First-principles data

Formula	Symmetry	Case	Theory	Result
Be₃ZnS₂Se₂	R3m	-4.5% biaxial strain in the (0001) plane, other dimensions held	B1WC	calculated smallest direct gap 3.385 eV
ScMgAu₂	P4/mmm	-	DFT (LDA)	density of states within about 0.2 eV of the Fermi level 0.491 states/eV per atom
Cd₆MgS₇	R3m	-	DFT (r2SCAN)	calculated band gap 1.70 eV
Zn₂OS	I4̄2d	-	DFT-PBEsol	hole mass (harmonic mean over directions) 0.423 m_e; shear modulus (Hill average) 36.78 GPa; Young's modulus (Hill average) 98.96 GPa; elastic constant C11 131.7 GPa; elastic constant C12 91.66 GPa; elastic constant C13 93.80 GPa